Calculated properties

At the r2SCAN+rVV10 level, L12 ZrPt3 (Pm-3m) shows a N(E) within ~0.2 eV of EF of 0.151 states/eV per atom and a ⟨vF⟩ of 3.953 10⁵ m/s. At the SevenNet-0 (machine-learned potential) level, V₄Co₄SiGe₃ (P4̄3m) (at 8 GPa) (remark: without LO-TO splitting) shows a highest Γ-point phonon frequency of 336 cm-1. At the PBEsol level, Sc2HfSe4 (Cmmm) shows a heat of formation of -1.60 eV/atom. According to rev-vdW-DF2, H₂Ba₂SOI₂ (Cm) has an electron band mass of 0.82 m_0. At the HSE06 level, InAl2B2N5 (Imm2) (+3% uniaxial strain along [001]) shows a longest center-to-vertex distance in the N coordination polyhedron of 2.118 angstrom and an average Poisson strain of -0.857 %. At the PBEsol level, Sc₂O₂S (C2/c) shows a heat of formation of -3.07 eV/atom. Measurements on Sc2O2S (hexagonal, P63/mmc) find a formation enthalpy of -1828 kJ/mol, or -3.789 eV/atom (298 K). At the rSCAN level, half-Heusler HfPtGe (+2.4% uniaxial strain along [001]) shows an atomic volume of 19.3 Å3/atom. According to r2SCAN+D3(BJ), Hf₂ZrSeTe₅ (P3m1) (at 2 GPa) has a lowest Γ-point phonon frequency excluding acoustic modes (imaginary reported as negative) of 23.28 cm-1. According to RPA@PBEsol, MoVSe4 (P-6m2) (remark: doubtful: it includes the strain energy of another functional's geometry) has a heat of formation of -0.77 eV/atom. At the LDA level, Zr₂S (P6₃/mmc) shows a N(E) within ~0.2 eV of EF of 0.433 states/eV per atom. At the PBEsol level, TiNiGe (Pnma) (-1% uniaxial strain along [010]) shows a ΔE vs. the undeformed cell of 0.781 meV per atom and a uniaxial tensile stress (negative in compression) of -1.782 GPa. According to PET-OMat-S (machine-learned potential), BaFe₂PAs (I4mm) has an atomic volume of 19.2 Å3/atom. At the HSE06 level, Ca₄N₂HCl (R3̄m) (remark: without LO-TO splitting) shows a highest Γ-point phonon frequency of 829 cm-1. At the r2SCAN level, BN (F4̄3m) (-1% uniaxial strain along [111]) shows a lowest Γ-point phonon frequency excluding acoustic modes (imaginary reported as negative) of 1041 cm-1, a Tr(κL)/3 at 300 K of 862.9 W/m·K, a κL perpendicular to c at 300 K of 847.7 W/m·K, a lattice thermal conductivity κL along c at 300 K of 893.2 W/m·K and an orientation-averaged phonon thermal conductivity at 300 K for isotopically pure material of 1906 W/m·K. When unstrained BN (cubic, F-43m) is measured, the thermal conductivity is 760 W/(m K) (300 K) and the thermal conductivity is 740 W/(m K) (296 K). At the PET-MAD-S 1.6+D3(BJ) (machine-learned potential) level, Al₂BP₂As (P3m1) (-0.5% biaxial strain in the (10-10) plane) shows a Tr(κL)/3 at 300 K of 61.52 W/m·K, a κL perpendicular to c at 300 K of 65.88 W/m·K, a lattice thermal conductivity κL along c at 300 K of 52.80 W/m·K and an orientation-averaged phonon thermal conductivity at 300 K for isotopically pure material of 61.94 W/m·K. According to r2SCAN, TiMo₇ (P4/mmm) (-3% biaxial strain in the (001) plane, other dimensions held) has a lowest Γ-point phonon frequency excluding acoustic modes (imaginary reported as negative) of 167.1 cm-1. According to HSE06, Pt₂Cu₅Ag (I4/mmm) (remark: doubtful: the cell and its end members may not have kept one structure) has an energy of mixing ΔE_mix (reference states: PtCu₃ and PtAg₃, both in space group Pm3̄m) of 39.36 meV per atom. At the PBEsol level, FeCu₄S₄ (I4̄2m) (at 1.5 GPa) shows a lowest Γ-point phonon frequency excluding acoustic modes (imaginary reported as negative) of 81.72 cm-1. At the PBEsol level, PdCu₄ (I4/m) (remark: without LO-TO splitting) shows a highest Γ-point phonon frequency of 233 cm-1. According to PBEsol, Mg₃BN₃ (P4/mmm) has a calculated bandgap energy of 0.19 eV. According to MACE-MPA-0 (machine-learned potential), Hf₅Hg (P4/mmm) has a Voigt–Reuss–Hill shear modulus of 38.37 GPa, a VRH Young's modulus of 102.8 GPa, a second-order elastic constant C11 of 174.0 GPa, a second-order elastic constant C12 of 58.25 GPa, a second-order elastic constant C13 of 93.67 GPa and a second-order elastic constant C33 of 120.9 GPa. At the r2SCAN level, L12 FePt3 (Pm-3m) (-1.5% uniaxial strain along [110]) (remark: not the ground state) shows a total magnetic moment per atom of 1.18 μB/atom. When unstrained FePt3 (disordered fcc, Fm-3m) is measured, the saturation moment per atom is 1 μB (disordered by cold working, low temperature). According to rev-vdW-DF2, Ti4GeC2P (P-6m2) (on the lattice of Hf4GeC2P) has a calculated bandgap energy of 0.00 eV. At the SOGGA level, MgZn₄S₄Se (R3m) (+1% biaxial strain in the (0001) plane) shows a calculated bandgap energy of 1.62 eV. At the SevenNet-0 (machine-learned potential) level, MgPbCdSnTe₄ (P2/m) shows a polycrystalline shear wave velocity of 1.652 km/s and a θD from elastic constants of 175.7 K. At the PET-MAD-S 1.6 (machine-learned potential) level, AgBiF₄ (I4₁/amd) (+2.4% biaxial strain in the (001) plane, other dimensions held) shows a lowest Γ-point phonon frequency excluding acoustic modes (imaginary reported as negative) of 34.09 cm-1. According to PBEsol, MoNi₂Al₃ (P4/mmm) has a second-order elastic constant C33 of 215.8 GPa, a second-order elastic constant C44 of 121.6 GPa, a directionally averaged bare plasma frequency of 4.553 eV, a ħω_p,ab of 4.528 eV, a Drude ħω_p (c-axis component) of 4.602 eV and a directionally averaged resistivity–mean free path product of 13.11 10⁻¹⁶ Ω m². According to r2SCAN, Mg₄MnSe₂Te₃ (Imm2) (remark: not the ground state) has a crystal density of 3.801 g/cm³, a nearest-neighbor distance averaged over all atoms of 2.680 angstrom, a cell length a of 4.427 angstrom, a lattice constant b of 4.427 angstrom, a unit-cell edge length c of 30.89 angstrom and a mean distance d_avg of the 4 nearest atoms from the Mg site of 2.692 angstrom. According to vdW-DF-cx, CaCoOS (Cmc2₁) (remark: doubtful: the gap is so narrow that the bands may be crossed or inverted) has a calculated bandgap energy of 0.13 eV. At the PET-OMAD-S (machine-learned potential) level, RbIn₄I₅ (I4/m) (+1.5% biaxial strain in the (001) plane) shows a lowest Γ-point phonon frequency excluding acoustic modes (imaginary reported as negative) of 11.03 cm-1. At the LDA level, BaPb₂MgO (P4/mmm) shows a lowest Γ-point phonon frequency excluding acoustic modes (imaginary reported as negative) of -89.14 cm-1. At the LDA level, VSn₂Se₆ (R3̄) (remark: not the ground state; doubtful) shows an atomic volume of 22.4 Å3/atom.